Simulation summary

Within optB88-vdW, the Hf<sub>Ta</sub> defect in N3 Nb2 Ta1 (Amm2, #38) (1 out of 5) (remark: doubtful: it includes the strain energy of another functional's geometry) is found to have an energy of substitution of -0.5 eV.
Within PBE, the (010) surface of AlBN2 (Cm) (6.8 Å film) is found to have a surface energy of 1.4 J m-2.
A (11-20) slab of C2 W1 Zr1 (P-6m2, #187) (t<sub>film</sub> = 7.7 Å) was studied in r²SCAN+SOC, where its work function Φ equals 3.9 eV.
An isolated sheet of I1 Li1 O4 (I4<sub>1</sub>/a, #88) (N = 5 layers) was studied in PBEsol+D3, where its EA equals 6.8 eV.
Within r²SCAN+rVV10, a sheet of BN (P-6m2) (3 layers) is found to have a cleavage energy of 0.4 J m-2.
An isolated sheet of ordered GeTe<sub>0.5</sub>Se<sub>0.5</sub> was studied in HSE06 (remark: doubtful: it includes the strain energy of another functional's geometry), where its enthalpy of mixing from the two-dimensional end members GeSe and GeTe of the same structure type equals 4.657 meV atom⁻¹.
Within LDA, the S<sub>Br</sub> defect in As1 Br2 Rb1 Sn2 (P-6m2, #187) (1 out of 8) (remark: doubtful) is found to have a net spin magnetic moment per cell of 0.002 μB and a maximum site-projected spin moment of 0.000 μB.
The (100) surface of Nb2AsP (Pmm2) (15.2 Å film) was studied in HSE06, where its calculated band gap equals 0.0 eV.
Hf5 Sr1 (P2/m, #10) was studied in r2SCAN, where its shortest interatomic distance equals 2.960 Å.
Within MACE-MPA-0+D3(BJ) (machine-learned potential), the Ga<sub>i</sub><sup>0</sup> defect in Ga1 In3 S1 Se3 (P3m1, #156) (supercell size: 32 atoms, reference: pure elements) is found to have a ΔE<sub>f</sub> of 0.4 eV.
A (110) slab of chalcopyrite AISe (I-42d, #122) (t<sub>film</sub> = 6.4 Å) was studied in HSEsol, where its E<sub>vac</sub> − E<sub>VBM</sub> equals 6.3 eV.
Within r²SCAN+D4, a sheet of AlCl3 (C2/m) (1 layer) is found to have a formation enthalpy of -1.8 eV per atom.
The V<sub>C</sub><sup>0</sup> defect (next to 3 Nb and 3 Zr) in C4 Nb1 Zr3 (R-3m, #166) (supercell size: 32 atoms, reference: pure elements) was studied in PBE, where its ΔE<sub>f</sub> equals 1.0 eV.
Within MACE-MPA-0+D3(BJ) (machine-learned potential), the V<sub>O</sub><sup>0</sup> defect (next to 2 Nb) in Nb1 O5 Ta1 (Pm, #6) (supercell size: 28 atoms, reference: pure elements) (remark: doubtful) is found to have a ΔE<sub>f</sub> of 4.4 eV.
Within PBE, the C<sub>i</sub><sup>0</sup> defect in L12 PtNi<sub>3</sub> (Pm-3m, #221) (Ni-rich environment, 32 atoms per supercell) is found to have a ΔE<sub>f</sub> of 0.7 eV.
Within PET-MAD-S 1.6+D3(BJ) (machine-learned potential), an isolated sheet of diphosphorus trisulfide (P-1, #2) (1-layer) is found to have a cleavage energy of 0.3 J m-2.